Sr2ScNbO6 in I4/mmm / PBEsol / crystallographic density Dx 5.180 g/cm3 / mean nearest-neighbor separation 2.143 angstrom / a-axis lattice constant 5.701 angstrom / lattice parameter c 16.14 angstrom
Sn2Ge3Si3 in Cm, -1.2% uniaxial strain parallel to [100] / LDA / calculated band gap 0.00 eV
TiHf3C4 in Pm-3m / PBEsol / V/N 11.7 Å^3/atom
Cs2ClBr in P4/mmm / SCAN / V/N 37.4 Å^3/atom
RuAl2 in P-3m1 / PBEsol (remark: doubtful: differences from other cells or methods may come from unequal k-meshes, smearings or other settings) / lowest optical phonon frequency at Γ (imaginary shown as negative) 171.4 1/cm
Pt2Ru3 in I4/mmm, on the lattice of Pt2Ni3 / LDA / calculated band gap 0.00 eV
CoPtOSe in R3m, +2.25% uniaxial strain parallel to [1-100] / optB88-vdW / mean Fermi velocity ⟨vF⟩ 3.188 10⁵ m/s / total energy per atom referenced to zero strain 2.300 meV/atom / stress along the uniaxial loading direction (positive for tension) 2.473 GPa
SnMgO2 in Pm, at 16 GPa / HSE06+D3(BJ) / calculated minimum direct band gap 1.427 eV
Ni2SSe in P4mm / rev-vdW-DF2 / density of electronic states g(E) within roughly 0.2 eV on either side of the Fermi level 1.173 states/eV per atom / mean Fermi velocity ⟨vF⟩ 3.155 10⁵ m/s / GH 14.51 GPa / Young's modulus (Voigt–Reuss–Hill average) 38.44 GPa / C11 63.48 GPa / C12 40.95 GPa
In4Ag in I4/mmm / r²SCAN / crystallographic density Dx 7.865 g/cm3 / mean nearest-neighbor separation 3.114 angstrom / a-axis lattice constant 3.257 angstrom / lattice parameter c 22.58 angstrom / avg. NN distance at the Ag site (12 neighbors) 3.098 angstrom
MnCdTe2 in Pmmm / PW91 (remark: doubtful) / density of electronic states g(E) within roughly 0.4 eV on either side of the Fermi level 0.199 states/eV per atom
NbLuO4 in P-4m2 / SCAN / calculated band gap 1.79 eV
Cr2LaKO6 in P4/mmm, external pressure of 8 GPa / PBEsol / net magnetization 0.40 Bohr magnetons per atom
Ni2Pd2GeSi3 in Pm, -0.75% equibiaxial strain in (001) / PBEsol / density of electronic states g(E) within roughly 0.2 eV on either side of the Fermi level 0.337 states/eV per atom / total energy per atom referenced to zero strain 1.247 meV/atom / mean in-plane normal stress in the tension-positive convention -1.743 GPa
Ti2LaNaO6 in P4/mmm, external pressure of 12 GPa / revPBE+U / compression modulus 218 GPa
TiSiO4 in Cmmm / LDA / average electron effective mass 0.82 mₑ
Sn2Ag3Cu3 in P4mm, (001) plane strained biaxially by -4.5%, remaining dimensions unchanged / r2SCAN+D3(BJ)-ATM / density of electronic states g(E) within roughly 0.2 eV on either side of the Fermi level 0.254 states/eV per atom
GeTiSe4 in Cmmm / SevenNet-0 (machine-learned potential) / lowest optical phonon frequency at Γ (imaginary shown as negative) -71.55 1/cm
Bi2MnGeTe5 in P3m1 / HSE03 / net magnetization 0.56 Bohr magnetons per atom
CdSnO3 in R32, -1.5% biaxial strain in the (0001) plane / r²SCAN / average electron effective mass 0.20 mₑ
WMoTe4, sheet / PBE / density of electronic states g(E) within roughly 0.2 eV on either side of the Fermi level 0.189 states/eV per atom
Ru2CTe in Pmn2_1, -0.8% equibiaxial strain in (001) / PET-OMAD-S (machine-learned potential) / total energy per atom referenced to zero strain 1.262 meV/atom / mean in-plane normal stress in the tension-positive convention -1.628 GPa
MnBr2, sheet / PBEsol (remark: not the ground state) / mean in-plane stiffness (2D Young's modulus) 30.82 N/m / largest on-site spin moment 4.302 Bohr magnetons
Al2GaIn2Sb5 in Imm2, shear strain of +3% between the [010] and [100] directions / PET-MAD-S 1.6+D3(BJ) (machine-learned potential) / total energy per atom referenced to zero strain 1.291 meV/atom / σ_shear 0.457 GPa